Compound & Space group & System & Theory & Result \\
\hline
Ba$_{5}$Co$_{2}$Cr$_{3}$O$_{14}$ & P1 & - & PBE+U & largest local magnetic moment (spin contribution) 2.650 μ_B \\
Ag2ZnSnS4 & Pmn21 & - & PET-MAD-S 1.6 (machine-learned potential) & ΔH$_{f}$ -0.5 eV per atom \\
NbS$_{3}$TeW & P$\bar{6}$m2 & - & PBE+D3(BJ) & ρ 7.175 g/cm3; average nearest-neighbour interatomic distance 2.528 angstrom; cell parameter a 3.247 angstrom; lattice constant c 25.37 angstrom; average Nb-site bond length (6 nearest neighbors) 2.628 angstrom \\
GaAl2AsSb2 & P3m1 & - & LDA & ΔH$_{f}$ -0.2 eV per atom \\
RuO2 & P42/mnm & +1% uniaxial strain along [001] & PET-MAD-S 1.6 (machine-learned potential) & lowest zone-centre optic mode frequency (negative when imaginary) 175.8 cm⁻¹ \\
Al2B3N4P & Imm2 & +3.38% shear strain between [001] and [100] & PBE & average nearest-neighbour interatomic distance 1.742 angstrom; shortest B–neighbor distance in the first coordination shell 1.643 angstrom; longest B bond length in the first coordination shell 1.911 angstrom \\
C$_{6}$Ta$_{5}$Ti & P$\bar{3}$m1 & - & r²SCAN & ρ 12.94 g/cm3; average nearest-neighbour interatomic distance 2.218 angstrom; cell parameter a 3.143 angstrom; lattice constant c 15.37 angstrom; average Ti-site bond length (6 nearest neighbors) 2.203 angstrom \\
AlGa$_{2}$In$_{2}$Sb$_{5}$ & R3m & - & PET-OMat-S (machine-learned potential) & Hill shear modulus 21.85 GPa; E$_{VRH}$ 55.78 GPa \\